Compound, Symmetry, Case, experimental value, Method, Remark, Formation energy per atom [eV atom⁻¹]
hexagonal Ga2S3, P61, -, Ga2S3 (Cc): formation enthalpy -122.8 kcal/mol (298 K), PBEsol, -, -0.68
InSiS3, P-31m, -, -, LDA, doubtful: it includes the strain energy of another functional's geometry, -0.68
trigonal ordered ZrS1.25Se0.5Te0.25, P3m1, -, -, r2SCAN+D3(BJ), -, -1.50
Cu2GeS3, Cm, Cm order, "Cu2GeS3 (Cc): formation enthalpy -213.7 kJ/mol (298 K, EMF)", PET-MAD-S 1.6 (machine-learned potential), -, -0.34
argyrodite-type Li6PSe5Cl, -, -, -, HSE06, -, -1.05
orthorhombic SrCuSi2, Cmcm, -, -, LDA, doubtful: it includes the strain energy of another functional's geometry, -0.44
cubic Be4FeGe, F-43m, -, -, PET-OMat-S (machine-learned potential), -, -0.10
trigonal IrNi3Pt6Al2, P3m1, -, -, AM05, doubtful: it includes the strain energy of another functional's geometry, -0.23
rhombohedral In7NP6, R3m, -, -, GAM, doubtful: it includes the strain energy of another functional's geometry, 0.05
rhombohedral ordered Hg0.4Zn0.6Te, R3m, -, -, vdW-DF3-opt1, doubtful: it includes the strain energy of another functional's geometry, -0.24
K2Ca2SbBi, P4mm, -, -, HSE06, -, -0.85
orthorhombic Fe3C2, Cmcm, -, -, SevenNet-l3i5 (machine-learned potential), -, 0.05
monoclinic IrCu6, C2/m, -, -, vdW-DF, doubtful: it includes the strain energy of another functional's geometry, 0.11
RbCuGe2, P42/mmc, -, -, MACE-MPA-0 (machine-learned potential), -, 0.53
tetragonal ZrNbTa2Ge2, P4mm, -, -, r²SCAN, -, -0.53
tetragonal Sc3Ni2Al, P4/mmm, -, -, LAK, doubtful: it includes the strain energy of another functional's geometry, -0.42
CuSi2, Fm-3m, -, -, LDA, -, 0.13
tetragonal Ti2InGe, P4/mmm, -, -, TPSS, -, -0.38
orthorhombic LiHg2InS4, Pmn2_1, -, -, r2SCAN+SOC, doubtful: it includes the strain energy of another functional's geometry, -0.70
rhombohedral CaP2GeO6, R-3, -, -, HSE06, doubtful: the cell's symmetry or starting geometry may have kept it from a lower structure, -1.79
Cr2NiSn3, Cmmm, -, -, r²SCAN, -, 0.06
orthorhombic Cu2HgPbS2Te2, Fmm2, -, -, PBEsol, -, -0.13
tetragonal MoRhNi2, P4/mmm, -, -, PBEsol, -, -0.05
Cs2VI5Br, I4mm, -, -, r²SCAN, -, -1.33